Simulation summary

1. Zr2PtSi2Ge in No. 31, (100) facet, d_slab = 4.0 Å: HSE DOS within ~0.2 eV of EF 0.446 states/eV per atom
2. SrMgPdAg in No. 160, (11-20) facet, d_slab = 9.2 Å: HISS+SOC (remark: doubtful) DOS within ~0.2 eV of EF 0.409 states/eV per atom
3. NbPt4Pd2 in No. 12: optPBE-vdW DOS within ~0.2 eV of EF 0.779 states/eV per atom
4. HfPdCu, (110)-oriented film, around 7 Å in thickness: HSE DOS within ~0.2 eV of EF 0.503 states/eV per atom